Calculations on LaSeCl (space group P63/mmc) with HSEsol yield an E_f of -2.28 eV per atom.

With PBEsol+DMFT at 600 K, we obtain for CaCu3Ir4O12 (space group Im-3) (double counting: following, kelvin: 600) a magnetic-ion share of the DMFT DOS at the gap edge where that share is smaller (0 if gapless or if a wide band sets the gap) of 0.0 %.